crystal & system & theory & result \\
\hline
wurtzite gallium mononitride & (Fe_Ga + Zn_Ga) complex, charge 0, spin 2, about C1 symmetry, nucleus: Ga with 4 N at 1.94 to 1.96 Å, 3.2 Å from the atom with the most spin & HSE06 & ⁶⁹Ga nuclear quadrupole coupling eQV_zz/h 9.25 MHz; η_EFG 0.25; net spin within the atom's Voronoi cell 0.015 electrons; integrated s spin density inside the atomic PAW sphere 0.005 electrons; integrated p spin density inside the atomic PAW sphere 0.013 electrons; d-projected spin magnetization within the atom's PAW sphere -0.001 electrons \\
β-gallium sesquioxide & (Ca_Ga + In_Ga) complex, charge +1, spin 1, on the Ga site with 6 O at a mean 2.00 Å and the Ga site with 6 O at a mean 2.00 Å, about C1 symmetry, nucleus: Ga with 6 O at 1.92 to 2.08 Å, 2.08 Å from the atom with the most spin & PBEsol on HSE06 geometries & ⁶⁹Ga nuclear quadrupole coupling eQV_zz/h 13.0 MHz; net spin within the atom's Voronoi cell -0.004 electrons \\